ωB97M-V without VV10//ωB97X-D3(BJ) gives gaseous ScCl2(NHtBu) (name: (tert-butylamido)dichloroscandium) (remark: not checked against measurements) an isotropic static electronic polarizability of 18.1 Å3.
ωB97M-V without VV10//ωB97X-D3(BJ) gives gaseous Pd(NH2)(acac) (name: (acetylacetonato)(amido)palladium) (remark: not checked against measurements) an isotropic static electronic polarizability of 17.9 Å3.